Computed values

crystal; space group; case; theory; result
ordered In0.2Ga0.8As0.4Sb0.6; #160; (11-20) facet, 8.5 Å thin film; DFT (r2SCAN); ionisation energy 4.93 eV
intermetallic TiV5Cr2; #139; -; hybrid DFT (HSE06); density of states within about 0.4 eV of the Fermi energy 1.112 states/eV per atom
SrPt4ZnSb (strontium platinum zinc antimonide); #2; neutral Pt self-interstitial, simulation box of 42 atoms; DFT-PBEsol; density of states within about 0.4 eV of the Fermi energy 0.322 states/eV per atom
double perovskite La2MgGeO6; -; -; hybrid DFT (HSE06); "theoretical widest DOS gap near the Fermi level E_F 6.044 eV; theoretical E_LUMO − E_HOMO 6.044 eV"